DFT results

Q: What does rev-vdW-DF2 give for Ti(CH3NCH2)(N(CH3)2)3 adsorbed on Si/Ti-terminated Ti5Si3(0001) (remark: the program warned about an electronic state; some starts fell apart, so it may be short-lived)?
A: The length of the longest C-N bond within the adsorbed species is 1.48 Å.

Task: estimate the rev-vdW-DF2 result for Cu(CH3N(CH2)CH2CH(CH3)O)(dmap) adsorbed on Al/Cu-terminated θ-CuAl2(101) (dmap: 1-dimethylamino-2-propoxide) (remark: the surface itself rearranges; some starts fell apart, so it may be short-lived).
Answer: length of the longest C-N bond within the adsorbed species 1.50 Å, longest C-C bond length in the adsorbate 1.54 Å and C–O bond distance in the adsorbate 1.43 Å